Calculated properties

Q: What does DFT (r2SCAN) give for the hafnium–hafnium complex (Hf_La–Hf_La) in hexagonal lanthanum sesquioxide (net charge 0, at the O lattice position having 4 La atoms 2.37 to 2.45 Å away) (remark: such values missed their lab check, which had only other elements)?
A: The La 3d binding-energy shift from the defect-free crystal in the initial-state approximation (average of 2 atoms 2.8 Å from the defect center) is 0.18 eV, the La 3d binding energy shift relative to defect-free bulk in the initial-state approximation (single atom 4.0 Å from the defect centre) is 0.03 eV, the La 3d binding energy shift relative to defect-free bulk in the initial-state approximation (single atom 5.7 Å from the defect centre) is -0.38 eV and the La 3d binding energy shift relative to defect-free bulk in the initial-state approximation (single atom 5.8 Å from the defect centre) is -0.38 eV.